Crystal & System & Functional & Remark & Result \\
\hline
fluorine-doped silicate glass (SiOF) with 7 at% F (Si$_{36}$F$_{8}$O$_{68}$ supercell) & reaction Si-O + HF → Si-F + H-O of one molecule with one Si-O bond, for one 1.63 Å Si–O bond chosen for its low-energy transition state, attacked Si coordinated by 4 O, leaving O by 2 Si, Si–O–Si angle 132° & r²SCAN+rVV10 & the glass is a bond-switching model; the highest of 2 saddles & calculated E$_{g}$ (Γ point, TS) 6.33 eV \\
vitreous Ta$_{2}$O$_{5}$ & reaction Ta-O + HF → Ta-F + H-O of one molecule with one Ta-O bond, for one 2.06 Å Ta–O bond chosen for its low-energy transition state, attacked Ta coordinated by 5 O, leaving O by 2 Ta, Ta–O–Ta angle 139° & PBE0-D3(BJ) on r²SCAN+rVV10 geometries & a learned potential made the glass; the attacked bond doesn't fully break & calculated E$_{g}$ (Γ point, TS) 5.52 eV; calculated supercell band gap at Γ in the product state 5.50 eV \\